[r2SCAN on r2SCAN+rVV10 geometries] non-crystalline SiO2 carrying 4.1 OH per nm² of surface, N atom (in a molecule with no bond to the surface; bonded to H, C and Si; accepting an H bond from O) of intact adsorbed SiH2(NHtBu)2, at a coverage of 0.69/nm² (remark: one small patch, and a learned potential made the glass; the surface is metastable, as it has a lower form): Bader charge on N in the ground state = -1.57 e, N Bader charge (core-hole state, incl. hole charge) = -1.35 e, increase in the adsorbate's Bader electron population with the core hole (an overestimate of the charge transfer) = 0.10
[DFT-r2SCAN] wurtzite GaN (P63mc), B on Ga's site next to interstitial F, charge -1, atom: N with 1 B at 1.63 Å and 3 Ga at 1.93 to 2.01 Å, 1.6 Å from the defect: ground-state Bader charge of N = -1.73 e, N Bader charge variation ΔQ with respect to the perfect lattice = -0.12 e
[r2SCAN on r2SCAN+rVV10 geometries] β-Si3N4(0001) termination carrying 6.0 NH2 + 6.0 NH per nm², surface N atom (bonded to 2 H and 2 Si; donating 2 H bonds to N; 1.4 Å below the adsorbate-free surface's top heavy atom) beside the adsorbed product of the step N-H* + WF6 → N-WF5* + HF, at a coverage of 0.67/nm² (remark: the product may have lower forms): Bader charge on N in the ground state = -1.83 e, N Bader charge (core-hole state, incl. hole charge) = -1.54 e
[r2SCAN on r2SCAN+rVV10 geometries] non-crystalline Al2O3 carrying 7.2 OH per nm² of surface, N atom (bonded to 2 C and Mo, and to Al of the surface) of intact adsorbed Mo(NMe2)4, at a coverage of 0.90/nm² (remark: one small patch, and a learned potential made the glass; the surface is metastable, as it has a lower form; at best metastable, as a reacted form is lower): Bader charge on N in the ground state = -1.36 e, N Bader charge (core-hole state, incl. hole charge) = -1.26 e, increase in the adsorbate's Bader electron population with the core hole (an overestimate of the charge transfer) = 0.12
[r2SCAN on r2SCAN+rVV10 geometries] pristine tungsten (110) substrate, N atom (in C2H6N; bonded to 2 C, and to 2 W of the surface) of reacted Ta(NMe2)5 (split into C8H24N4Ta (on W) and C2H6N (on W)), at a coverage of 0.88/nm² (remark: other products may be lower): Bader charge on N in the ground state = -1.27 e, N Bader charge (core-hole state, incl. hole charge) = -1.21 e, increase in the adsorbate's Bader electron population with the core hole (an overestimate of the charge transfer) = 0.60
[r2SCAN on r2SCAN+rVV10 geometries] Ru(0001) surface with a 1/4 ML p(2×2) oxygen adlayer in hcp hollow sites, N atom (bonded to N, and to Ru of the surface) of intact adsorbed N2O, at a coverage of 0.99/nm² (remark: at best metastable, as a reacted form is lower): Bader charge on N in the ground state = 0.14 e, N Bader charge (core-hole state, incl. hole charge) = -0.53 e, increase in the adsorbate's Bader electron population with the core hole (an overestimate of the charge transfer) = 0.80
[r2SCAN on r2SCAN+rVV10 geometries] Si(100)-(2×1):H,NH2 with one of each on every dimer and all NH2 along the same edge of the row, surface N atom (bonded to 3 H and Si; donating an H bond to Br, donating an H bond to N; level with the adsorbate-free surface's top heavy atom) beside reacted HBr (split into Br (with no bond to the surface) and H (on N)), at a coverage of 0.85/nm² (remark: other products may be lower): Bader charge on N in the ground state = -1.52 e, N Bader charge (core-hole state, incl. hole charge) = -1.45 e